Simulation summary

orthorhombic tantalum pentoxide (Pmmn) / PBEsol / calculated band gap E$_g$ 2.12 eV [measured: Ta2O5 (phase not stated): band gap 4.2 eV (300 K)]
TiO2 (Fm-3m), on the lattice of HfO2 / LDA / directionally averaged hole effective mass (harmonic mean) 0.572 m_e [measured: unstrained TiO2 (anatase, I41/amd): hole mass 0.8 m_e (298 K)]
gallium selenide, freestanding sheet / HSE06 / ionisation energy 5.96 eV
Hf2Ti3N5 (C2/m), -0.8% biaxial strain in the (001) plane / PBEsol / DOS near E$_F$ (about ±0.2 eV) 0.393 states/eV per atom / strain energy per atom 2.473 meV/atom / average in-plane stress (tensile positive) -4.741 GPa
triclinic InAl$_2$Sc$_3$N$_6$ (P1), P1-ordered / PBE0 (remark: doubtful: it includes the strain energy of another functional's geometry) / relative energy vs. Cm ordering -3.793 meV/atom
rhombohedral GaScO$_3$ (R$\bar{3}$), 25% unlike-species pairs, R$\bar{3}$ ordering / r2SCAN (remark: doubtful: it includes the strain energy of another functional's geometry) / relative energy vs. R3c ordering -2.035 meV/atom
Fe2CoPdNi4 (C2/m), -0.75% uniaxial strain along [010] / EAM (force field) / strain energy per atom 0.170 meV/atom / uniaxial stress σ (positive in tension) -0.587 GPa
YAlO3 (Imma) / LAK (remark: doubtful: it includes the strain energy of another functional's geometry) / formation energy from the elements -3.64 eV atom⁻¹ [measured: YAlO3 (perovskite, Pnma): formation enthalpy -1813.4 kJ/mol (298 K)]